An O atom (neighbours Ga at 1.81 Å (which has 3 O), Zn at 1.96 Å (4 O), In at 2.20 Å (5 O); 1.99 Å from the defect) at an O vacancy (charge +1; the missing O was bonded to 3 Ga; nearest metals Ga at 1.8 Å, Ga at 2.0 Å, Ga at 2.4 Å, Ga at 2.8 Å and Zn at 3.4 Å) in a-InGaZnO₄ cooled at a rate of 3 × 10¹² K/s was studied in LAK on r2SCAN geometries (remark: a learned potential made the glass; this form is never the stable one in HSE06), where its local s spin magnetization inside the PAW sphere equals 0.004 electrons and its p-electron spin moment of the atom within its PAW sphere equals 0.078 electrons.